{"compound": "SnGe4S4Te", "space_group": "R3m", "system": "(11-20) facet, slab thickness = 5.8 Å", "method": "DFT-r2SCAN", "electron affinity [eV]": 4.12}
{"compound": "Cd2InSbO6", "space_group": "R3", "system": "Zn_Cd (3-fold site), sublattice concentration 1/6", "method": "DFT (LDA)", "computed widest gap near the Fermi level [eV]": 0.626, "computed gap between filled and empty levels [eV]": 0.626}
{"compound": "Mg2LaPt2", "space_group": "I4/mmm", "method": "DFT-r2SCAN", "energy of formation [eV per atom]": -0.97}
{"compound": "MgSnGe2O6", "space_group": "C2/c", "system": "(0 0 1) facet, slab thickness = 5.4 Å", "method": "DFT-r2SCAN", "electron affinity [eV]": 2.64}
{"compound": "CdCl2", "system": "neutral Cd vacancy in a sheet, 36-atom cell", "method": "DFT-PBEsol", "computed widest gap near the Fermi level [eV]": 4.018, "computed gap between filled and empty levels [eV]": 0.000}
{"compound": "SrMgGa", "space_group": "Pnma", "method": "DFT-PBEsol", "energy of formation [eV per atom]": -0.32}
{"compound": "Co2Ge (dicobalt germanide)", "space_group": "Pnma", "system": "(1 0 0) facet, slab thickness = 4.9 Å", "method": "HISS", "net moment [μB per atom]": 1.13}
{"compound": "LaB2C", "space_group": "R-3m", "system": "C_B^0, 48-atom supercell", "method": "TM", "density of states within about 0.4 eV of the Fermi level [states/eV per atom]": 0.294}
{"compound": "MgZn3SSe3", "space_group": "Cm", "system": "(010) surface, 8.0 Å film", "method": "PET-OMAD-S (machine-learned potential)", "surface energy [J/m²]": 0.39}
{"compound": "CaMgTe2Mo2O12", "space_group": "P-4", "method": "SOGGA11", "mean electron mass [electron masses]": 1.54}
{"compound": "Na2CdSiSe4", "space_group": "I-42m", "system": "Se_i^0, 32-atom supercell", "method": "DFT-r2SCAN", "largest shift of a host atom [Å]": 0.704}
{"compound": "CuSeO4", "space_group": "Pnma", "system": "Br substituting for O (1-fold site), 1 in 32", "method": "DFT-PBEsol", "remark": "doubtful", "lattice constant a [Å]": 8.774, "lattice constant b [Å]": 6.950, "lattice constant c [Å]": 5.239, "mean distance from the doped site to its nearest neighbour [Å]": 2.335, "change in volume per atom [%]": 8.358}